ZrZn3 in Pm-3m | HSE06 hybrid DFT | density of states within about 0.4 eV of the Fermi level: 0.532 states/eV per atom
Co2Pd3Ni in Cm, zinc atom occupying a nickel lattice site (ZnNi), 1/6 substitution | r2SCAN meta-GGA | density of states within about 0.4 eV of the Fermi level: 0.838 states/eV per atom | spin polarisation near the Fermi level: -64.92 % | net spin moment of the cell: 33.42 μB | largest spin moment on one atom: 2.177 μB
1T-TiSe2, gold atom occupying a titanium lattice site (AuTi), 1/9 substitution | r2SCAN+D3(BJ)-ATM | density of states within about 0.4 eV of the Fermi level: 0.364 states/eV per atom
Fe5Sb4 in I4/m | DFT (PBEsol) | density of states within about 0.4 eV of the Fermi level: 0.929 states/eV per atom | spin polarisation near the Fermi level: -32.91 % | largest spin moment on one atom: 2.094 μB